Simulation summary

Calculations on zinc blende Al0.67Sc0.33N with Ga on 8.33% of the cation sites (stress-free, one quasi-random Al28Sc16Ga4N48 cell) with HSE06 on r2SCAN+rVV10 geometries (remark: this method missed its lab check) yield a theoretical band gap (counting any defect levels) of 4.1 eV.
With HISS, we obtain for a regular In-O bond near the interface of amorphous Al2O3 on bixbyite In2O3(001) (0.6 Å into the bixbyite In2O3 from interface 2, total charge 0, reaction: In-O + H2 → In-H + H-O) (remark: one path at one site in one model; not checked against measurements) an energy of the initial state relative to the neutral site alone and H2 in the gas of 0.55 eV, an energy of the transition state relative to the neutral site alone and H2 in the gas of 1.93 eV and an energy of the final state relative to the neutral site alone and H2 in the gas of 1.81 eV.
With r2SCAN+rVV10, we obtain for (Ca, Hf)-codoped w-Al0.67Sc0.33N with Ca on 8.33% and Hf on 8.33% of cation sites (cell and ions relaxed to zero stress, one Al24Sc16Hf4Ca4N48 SQS cell, single ferroelectric domain) (remark: not checked against measurements; functionals disagree widely) a piezoelectric constant e33 of 3.22 C/m².
Calculations on an isolated pair of neutral N and Cu atoms (lowest electronic state found) with scalar-relativistic r2SCAN yield a highest occupied orbital energy (1.5 Å apart) of -5.94 eV.
Calculations on a free-standing 4.05 nm thick (110) film of NiAl in Pm-3m (20 atomic layers) with RPBE on rescaled r2SCAN geometries (remark: this method missed its lab check on elements' work functions) yield a work function of 4.64 eV.
With r2SCAN+rVV10, we obtain for a free-standing (010) film of 6 cation layers cut from polar orthorhombic (Pca21) ZrO2 (polar axis c, with 2 × (O replaced by NH) on each face per 27 Å² cell) (remark: not checked against measurements) a surface energy (mean of both faces, relative to the crystal and free NH3 and H2O at 0 K) of 3.2 J/m2, an energy relative to the bulk monoclinic (P21/c) phase and free NH3 and H2O at 0 K of 925.5 meV per cation, an energy of the crystal that it was cut from relative to the bulk monoclinic (P21/c) phase of 34.8 meV per cation and an energy change from the bare film (per O replaced by NH, taking up NH3 and giving off H2O, negative if favorable) of 0.921 eV.
Calculations on a Cl atom (bonded to Ge of the surface) of reacted ClF3 (split into Cl (on Ge) and 3 × F (on Ge)) on bare Ge(100) in the p(2×2) buckled-dimer reconstruction (0.78 nm⁻² coverage) with HSE06 ΔSCF on r2SCAN+rVV10 geometries (remark: other products may be lower) yield a core-level Cl 2p3/2 binding energy (from the vacuum level of the adsorbate-free surface, calibrated to one measured line) of 203.00 eV.
With rev-vdW-DF2, we obtain for F adatom layer on the Si-terminated (111) face of C54-type TiSi2 (A = 1.36 nm²) (remark: the surface itself rearranges; at best metastable in rev-vdW-DF2; lies above a mixture of thinner and denser layers in rev-vdW-DF2; may be far too high, as forms that rebuild the surface were set aside) a work function (13.2 per nm²) of 6.10 eV and a mean Bader charge per adsorbate (13.2 per nm²) of -0.85 e.
Calculations on P on C's site in 3C-SiC in F-43m (charge +1) with DFT-PBEsol yield a distance from P to Si (the 4 nearest Si) of 2.14 Å and a stretching force constant between P and Si (the 4 nearest Si) of 14.3 eV/Å².
Calculations on antipolar orthorhombic (Pbca) Hf0.5Zr0.5O2 with Sn on 6.25% of the cation sites and uncompensated vacancies on 1.56% of the O sites (stress-free, one quasi-random Hf15Zr15Sn2O63 cell) with DFT-PBEsol (remark: not checked against measurements) yield an energy relative to the polar Pca21 phase of -8.1 meV per formula unit.
With r2SCAN+rVV10//rev-vdW-DF2, we obtain for the reaction Mo(C6H6)* + O* → Mo(cyclo[CCHCHCHCHCH])* + OH* on Mo(321) (remark: this method puts whole depositions too far uphill) a reaction energy (each species adsorbed separately) of 0.40 eV.
Calculations on a surface O atom (bonded to H and 2 Zn; accepting an H bond from O; 0.2 Å above the adsorbate-free surface's top heavy atom) beside reacted H2S (split into SH (on Zn) and H (on O)) on hydroxyl-terminated wurtzite ZnO(0001) with bridging OH at a surface density of 5.6 nm⁻² (0.92 nm⁻² coverage) with r2SCAN on r2SCAN+rVV10 geometries (remark: the slab has an unscreened polarization field; other products may be lower) yield a Bader charge of O (ground state) of -1.28 e and a Bader charge of O (with the core hole, counting its charge) of -0.81 e.
With ωB97X-D3(BJ), we obtain for gaseous ReO2H (name: hydridodioxorhenium) (remark: a ground state's spin is unsure) a harmonic wavenumber (mode 1 of 6 in ascending order) of 155 cm-1, a harmonic wavenumber (mode 2 of 6 in ascending order) of 288 cm-1, a harmonic wavenumber (mode 3 of 6 in ascending order) of 718 cm-1, a harmonic wavenumber (mode 4 of 6 in ascending order) of 1020 cm-1, a harmonic wavenumber (mode 5 of 6 in ascending order) of 1083 cm-1 and a harmonic wavenumber (mode 6 of 6 in ascending order) of 2094 cm-1.
With rev-vdW-DF2, we obtain for the reaction SiH2CH3* → CH3* + SiH2* on Si-terminated hexagonal MoSi2(10-11) (remark: this method missed its lab check; the barrier may be far too high, as the path may not begin at the reactant's lowest pose) an activation barrier from the adsorbed reactant of 0.82 eV.
With scalar-relativistic ωB97M-V, we obtain for an isolated pair of neutral I and Ir atoms (lowest electronic state found, relative to the separate atoms) (remark: not checked against measurements; lacks spin-orbit coupling, which matters here) an interaction energy (2 Å apart) of 0.349 eV and an interaction energy (2.2 Å apart) of -2.027 eV.
With RPBE on r2SCAN geometries, we obtain for Mg substituting for Ru at the (10-12) coherent twin boundary in Ru in No. 194 (remark: not checked against measurements; the reference site may not be converged) a segregation energy (on the tighter site in the fault plane, negative if bound) of -0.110 eV and a segregation energy (on the lowest site near the fault, negative if bound) of -0.465 eV.